Computed values

6-layer WSe2 polytype stacked AbA CaC BcB CaC AbA BcB (anion sites in capitals, lettered from the bottom), stacking listed bottom to top, anions in uppercase
functional: HSE06 on r²SCAN+rVV10 geometries
remark: not checked against measurements
VBM weight on layer 6 from the bottom: 12 %
CB edge position (0.56 of the way from the zone centre to K) vs. top vacuum level: -3.707 eV
fraction of the CBM state localized on layer 1 from the bottom: 5 %
fraction of the CBM state localized on layer 2 from the bottom: 21 %
fraction of the CBM state localized on layer 3 from the bottom: 38 %
fraction of the CBM state localized on layer 4 from the bottom: 25 %

surface-hydroxylated m-HfO2(-111) (2.3 OH_t and 2.3 OH_br per nm²), surface O atom (bonded to 3 Hf, and to Si of the adsorbate; 1.0 Å below the adsorbate-free surface's top heavy atom) beside reacted SiBr4 (split into Br3Si (on Hf and O) and Br (on Hf)), surface coverage 0.76 nm⁻²
functional: PBEsol ΔSCF on r²SCAN+rVV10 geometries
remark: its lab check passed, but had no case like this; other products may be lower
EB(O 1s) (adsorbate-free surface E_vac = 0, calibrated to one experimental line): 536.19 eV
ΔBE(O 1s) vs. the substrate peak: 0.84 eV

gaseous SO2Br2, name: dibromodioxosulfur
functional: binary-encounter-Bethe (BEB) theory on G0W0 levels//ωB97X-D3(BJ)
remark: not checked against measurements
total electron ionization cross section at 12 eV: 0.115 Å²
total electron ionization cross section at 15 eV: 1.60 Å²
total electron ionization cross section at 20 eV: 4.48 Å²
total electron ionization cross section at 30 eV: 8.68 Å²
total electron ionization cross section at 50 eV: 12.3 Å²
total electron ionization cross section at 70 eV: 13.1 Å²

neutral Y–O bond hydrolysis in Y(OH)F(H2O)–OY(OH)2(H2O) (Y2O3 cluster model) in water, hydrolysis in pure water, 3 additional explicit water molecules
functional: ωB97M-V/SMD//B3LYP-D4
remark: this method missed its lab check; includes the metal's uptake of water; the metal may hold too few waters; forms with a further bridge, which can be much lower, were left out
TS electronic energy relative to free reactants (Y-O bond breaking): -110.6 kJ/mol

bare Pt(111), ordered monolayer of the phosphonic acid C4H11O3P (R-PO(OH)2 → RPO3* + H2, R = butyl), 4.28 molecules per nm², 2 per cell
functional: optB88-vdW on rev-vdW-DF2 geometries
remark: not checked against measurements
energy change per molecule on reaction of the gas with the uncoated surface (negative if energy is released): -0.29 eV

a-In-Zn-O (cation ratio In:Zn = 5:1), O atom (bonded to 3 In; 3.74 Å from the defect) at interstitial H (charge -1; as a hydroxyl; nearest metals In at 2.6 Å, In at 2.8 Å, In at 2.8 Å, In at 2.8 Å and In at 2.8 Å)
functional: HSE06 on r²SCAN geometries
remark: such values missed their lab check; a learned potential made the glass; it may ionize in a larger cell; metals trap two of the electrons, and in HSE06 such forms are almost never as stable as charge +1; includes a lasting rearrangement of the glass; the sign means little, as η is near 1
¹⁷O quadrupole coupling C_Q (eQV_zz/h): -2.71 MHz

clean MgO(100) slab, Si atom (in Cl3Si; bonded to 3 Cl, and to O of the surface) of the adsorbed product of the step Si2Cl6 → SiCl3* + SiCl3* (SiCl3 = trichlorosilyl), surface coverage 0.71 nm⁻²
functional: HSE06 ΔSCF on r²SCAN+rVV10 geometries
remark: its lab check passed, but had no case like this; the product may have lower forms
EB(Si 2p3/2) (adsorbate-free surface E_vac = 0, calibrated to one experimental line): 108.29 eV

zinc-blende ZnS(110), with one H2S for each top Zn, a third of them split into SH and H, reaction S-H* + SiH3(NiPr2) → S-SiH3* + HNiPr2 (first ligand exchange), 1.22 nm² surface cell
functional: ωB97M-V//r²SCAN+rVV10
remark: r2SCAN+rVV10 missed its lab check on barriers; a barrierless path may exist; a lower path may exist; the path ends above the lowest product, and the step's own rise may be far lower; the reference surface relaxed to a lower form
overall barrier height, largest energy difference between any state and a later, higher one, counting desorption: 1.26 eV

OH-terminated α-cristobalite SiO2(101) with 4.9 single Si-OH groups per nm², band of the O-H stretch of hydrogen-bonded OH bonded to Si (one mode per cell) at the reacting site before the step O-HfCl3* + H2S → O-HfCl2(SH)* + HCl (earlier: HfCl4 binds at O-H and loses Cl as HCl), cell area 1.6 nm²
functional: DFT-PBEsol
remark: not checked against measurements
IR intensity per cell with the field normal to the surface: 140 km/mol

Sb2Te3, recoiling Te atom, tetradymite structure, bonded to 3 Sb, 140-atom cell at 0 K, at r2SCAN+rVV10's lattice, kicked about 3° off [0001], 53° from pointing at a bonded neighbour, on a line that passes 2.3 Å from the Te atom 3.8 Å ahead, one trajectory after a recoil of 11.9 eV
functional: DFT-r2SCAN
remark: not checked against measurements
stored defect energy after relaxation: 1.10 eV

dimer-reconstructed Ge(100)-(2×1) surface, each dimer atom capped by one H, after uptake of 3.1 HCl nm⁻², 1.28 nm² surface cell
functional: r²SCAN+rVV10
remark: a rebuilt layer, which a real surface needn't reach; from a provisional projection
arithmetic mean of the H-Ge ICOHP over added H atoms bonded to 1 Ge: -6.05 eV
mean H-Ge bond order (ICOBI) for added H bonded to 1 Ge: 0.91

am-InGaZnO4 with a surface OH concentration of 6.9 per nm², surface Ga atom (bonded to 3 O, and to N of the adsorbate; 1.1 Å below the adsorbate-free surface's top heavy atom) beside the adsorbed product of the step O-Hf(NEtMe)3* + H2O → O-Hf(NEtMe)2(OH)* + HNEtMe (earlier: Hf(NEtMe)4 binds at O-H and loses NEtMe as HNEtMe), surface coverage 0.86 nm⁻²
functional: HSE06 ΔSCF on r²SCAN+rVV10 geometries
remark: its lab check passed, but had no case like this; one small patch, and a learned potential made the glass; the surface is metastable, as it has a lower form; its calibration, in a metal, may not carry over; the product may have lower forms
EB(Ga 2p3/2) (adsorbate-free surface E_vac = 0, calibrated to one experimental line): 1122.04 eV

a-Hf2Si2O5N2, reaction Si-O + HCl → Si-Cl + H-O of one molecule with one Si-O bond, at one 1.6 Å bond picked for a low transition state and for a low product, with the attacked Si bonded to 3 O and 1 N, and the leaving O to 1 Si and 1 Hf at an angle of 137° to the bond, with the molecule beside it, before it reacts
functional: r²SCAN+rVV10
remark: a learned potential made the glass
attacked-Si Bader charge: 3.18 e
Bader effective charge of the departing O atom: -1.48 e
Bader effective charge of the Cl atom originating from the molecule: -0.36 e
Bader charge on the transferred H atom: 0.37 e

wurtzite gallium nitride in P63mc, iron–vacancy complex (FeGa–VGa), net spin moment: 2 μB for charge 0, 3 μB for charge -1
functional: DD-r²SCAN
remark: the spin is unsure; may be a broken-symmetry spin state; such values missed their lab check
vertical optical emission energy, conduction band to defect, charge 0 before capture: 1.49 eV
vertical defect-to-conduction-band transition energy, initial charge -1: 2.51 eV
vertical luminescence energy for valence-band hole capture, initial defect charge -1: 1.18 eV
vertical hole photoionization energy of the defect in charge state 0: 2.20 eV

N loss from adsorbed MoO2NBr to give MoO2Br* and N* on β-Mo2N(001) with Mo/N termination
functional: harmonic transition-state theory on r²SCAN+rVV10//rev-vdW-DF2
remark: the same calculation in rev-vdW-DF2 missed its lab check on barriers
base-10 logarithm of the forward reaction rate constant in s⁻¹ at 200 °C: 2.6
base-10 logarithm of the forward reaction rate constant in s⁻¹ at 300 °C: 4.5
base-10 logarithm of the forward reaction rate constant in s⁻¹ at 400 °C: 5.8
log₁₀(k_−1/s⁻¹), reverse step, per site with θ = 1 for each reacting adsorbate, T = 300 °C: 3.3

O vacancy near the interface of HfO2/SiO2 on Si(001) (model 2), 3.7 Å into the amorphous HfO2 from interface 3, the second SiO2/HfO2 interface, bonded to 3 hafnium atoms
functional: HISS
remark: one site in one model; a lower structure may be missing; the same calculation in HSE06 missed its lab check
Fermi energy relative to the Si VBM at which charge states +2 and 0 are equally stable: 1.37 eV

InN(0001):H, reaction CH3(g) + H* → CH4(g) (abstraction by a radical) at a surface In atom, H-covered to 0.75 monolayer, 1.30 nm² periodic surface cell
functional: rev-vdW-DF2//r²SCAN+rVV10
remark: r2SCAN+rVV10 missed its lab check on barriers; its electronic state is in doubt; no saddle was found
overall barrier height, largest energy difference between any state and a later, higher one, counting desorption: 0.22 eV

gallium phosphide in F-43m, Si substituting for Ga at the Ga core of a 90° Shockley partial, Burgers vector 1/6⟨112⟩, line along ⟨110⟩, glide plane (111), core structure: glide set, with the double-period reconstruction, one defect per 15.4 Å of line
functional: DFT-r2SCAN
nearest-neighbour distance of Si in the bulk, charge state +1: 2.29 angstrom
Löwdin charge of Si in the bulk, charge state +1: 0.47 e

cobalt disilicide in Fm-3m, Ni randomly substituted for Co, defect-to-lattice-site ratio 25.1:100, corresponding to 75% of the cobalt positions
functional: LDA on PBEsol geometries
g(EF), electronic density of states per atom at the Fermi level: 0.25 states/(eV atom)

bixbyite In2O3 in Ia-3, Os on In's site, charge +2, spin 3/2, on the In site with 6 O at a mean 2.18 Å, about S6 symmetry, nucleus: O with 1 Os at 1.97 Å and 3 In at 2.24 to 2.33 Å, 1.97 Å from the atom with the most spin, mean of 6 alike
functional: r²SCAN on HSE06 geometries
remark: in a test radical the isotropic part was over 25% off the all-electron value
a_iso(¹⁷O): -5.60 MHz
anisotropic part b of the ¹⁷O hyperfine interaction (A∥ = a_iso + 2b): 2.76 MHz

reactant complex of the gas-phase ligand exchange Ni(CH2CHCH2)Cp + Ga(CH3)3 → Ni(CH3)Cp + Ga(CH2CHCH2)(CH3)2, in the singlet electronic state
functional: ωB97M-V//ωB97X-D3(BJ)
remark: not checked against measurements
relative enthalpy at 298 K (vs. separated reactants): -26.2 kJ/mol

alpha-alumina, gallium–hafnium complex (GaAl–HfAl), charge 0, spin 1/2, about C3 symmetry, nucleus: Ga with 3 O at 1.87 Å, part of the defect and with the most spin
functional: PBEsol on HSE06 geometries
remark: this charge is never the stable one
⁶⁹Ga quadrupolar coupling constant CQ: 0.42 MHz
site spin magnetisation (Voronoi-cell integration): 0.310 electrons

Bi2O2Se in I4/mmm, cleavage on the (001) plane, anti-ThCr2Si2-type structure, cut between atomic planes 1.81 Å apart, with Se outermost on one side and Bi on the other
functional: PBEsol on rescaled r²SCAN geometries
remark: not checked against measurements; may depend on the slab's thickness
ideal work of separation W_sep to create two unrelaxed surfaces: 3.05 J m-2

H-decorated O vacancy near the interface of amorphous HfO2 on amorphous InGaZnO4, 0.8 angstroms inside the InGaZnO4 (amorphous) from interface 1
functional: DFT-r2SCAN
remark: one site in one model; the passivant doesn't stay bonded at the defect; this method missed its lab check
r(O-H) at charge +3: 0.981 angstrom
harmonic O–H stretching wavenumber in charge state +3: 3424 cm⁻¹
anharmonic O-H stretch LVM frequency, charge state +3: 3150 cm⁻¹
harmonic O–deuterium stretch wavenumber, q = +3: 2492 cm⁻¹
anharmonic stretch wavenumber of the O-D bond, charge +3: 2349 cm⁻¹

additional tantalum atom in the amorphous SiO2 matrix, +2 charge state, Fermi level at the middle of the gap, averaged over supercells using the most stable site in each
functional: PBEsol on r²SCAN geometries
remark: not checked against measurements; a learned potential made the glass
solution energy with bulk tantalum as the reference state: 4.58 eV
solution energy with a gas-phase Ta atom as reference: -4.35 eV

[Pb(H2PO4)2(H2O)3] dissolved in water, roughly square pyramidal, singlet, ligand bound by 2 phosphoryl O, protonated at phosphoryl O ×4; ligand, in any protonation state: phosphate
functional: ωB97M-V/SMD//B3LYP-D4 with no outer waters
lowest Wiberg bond order from lead to the ligand's P-bound O: 0.29
highest Wiberg bond order from Pb to the ligand's phosphoryl O: 0.31
lowest Pb–OH2 Wiberg bond index: 0.18
max Wiberg BO for Pb–aqua bonds: 0.21

single H atom interacting with a perfect free-standing monolayer of 1H-MoS2
functional: HSE06-D3(BJ) on r²SCAN+rVV10 geometries
remark: r2SCAN+rVV10 missed the one such barrier measured; the atom probably desorbs more easily than it passes; partly strain, at r2SCAN+rVV10's lattice constant
through-sheet diffusion barrier measured from the landing position: 0.95 eV

amorphous Ga-Zn oxide (Ga:Zn = 1:5), Zn atom (bonded to 4 O; 2.51 Å from the defect) at interstitial H (charge -1; as H on metal; nearest metals Zn at 1.7 Å, Zn at 2.0 Å, Zn at 2.4 Å, Zn at 2.5 Å and Zn at 2.9 Å)
functional: LAK on r²SCAN geometries
remark: such values missed their lab check; a learned potential made the glass; usually not the lowest form at this charge
C_Q (e²qQ/h) of ⁶⁷Zn: -21.9 MHz

InAl3As4 in P-43m, nickel dopant on an aluminum site (NiAl), chemically ordered alloy
functional: DFT-HSE06
remark: less sure for a partly filled d or f shell; this method missed its lab check
transition level ε(0/1-) measured from the VBM: 0.24 eV
transition level ε(0/1-) measured down from the CBM: 1.91 eV
transition level ε(1-/2-) measured from the VBM: 1.76 eV
transition level ε(1-/2-) measured down from the CBM: 0.39 eV

OsAl in Pm-3m, vacancy-mediated migration of copper, on the Os sublattice, in a pair with one Os vacancy
functional: DFT-r2SCAN
Bader charge on Cu at the saddle point: -0.62 e
m_Cu at the TS: 0 Bohr magnetons
saddle-point relaxation volume: 1.7 Å^3
d_min(Cu-Al) at the TS: 2.61 angstrom
d_min(Cu-Os) at the TS: 2.91 angstrom

diniobium nitride in P-31m, carbon trapped by the niobium vacancy, C adjacent to 5 Nb and 2 N, including the cost of creating the vacancy, diamond as C source, elemental reservoir for the removed Nb
functional: PBEsol on rescaled r²SCAN geometries
remark: not checked against measurements; a site further from the vacancy may bind it more
dissolution energy neglecting zero-point vibrations: 2.77 eV

reaction Si2H6* → 2 SiH3* on Rh(111) precovered with 2.5 Me-amd per nm², 1.57 nm² cell, Me-amd: N,N'-dimethylacetamidinate
functional: optB88-vdW//rev-vdW-DF2
remark: the same calculation in rev-vdW-DF2 missed its lab check on clean surfaces' barriers; a bond is so stretched that an adsorbate may be little more than its pieces; the path may rise further; only an estimate, as no saddle converged; further bonds break past the saddle
reverse barrier height, Eb,rev, from products at infinite separation on the surface: 4.03 eV